Formula & Symmetry & System & Theory & Remark & Surface energy [J/m2] \\
\hline
CaZn₂Bi₂ & P3̄m1, No. 164 & (101̄1) surface plane, 3.5 Å thick film & vdW-DF3-opt1 & doubtful: it includes the strain energy of another functional's geometry & 0.47 \\
RuPd₂NiGe₂ & P4₂/nmc, No. 137 & (100) surface plane, 5.5 Å thick film & PBEsol & - & 1.73 \\